Simulation summary

compound; symmetry; case; functional; remark; result
Cs2PdHgCl6; I4/mmm; -; HSE; -; "calculated maximum gap around the Fermi energy 2.451 eV; calculated electronic gap between occupied and empty levels 2.451 eV"
cubic FeCo; Pm-3m, #221; beryllium substitutional on iron, 1 in 16; PBEsol+DMFT; -; "largest local d moment surviving at long times in the paramagnet 2.338 Bohr magnetons; max. d-shell μ_inst 2.639 Bohr magnetons"
monoclinic Y6AsSb5(010) surface; C2/m, #12; 12.8 Å film; r²SCAN; -; γ_surf 1.1 J m⁻²
trigonal Ag2PdY3(11-20) surface; P-3m1, #164; 5.0 Å film; HSE; doubtful: it includes the strain energy of another functional's geometry; γ_surf 1.0 J m⁻²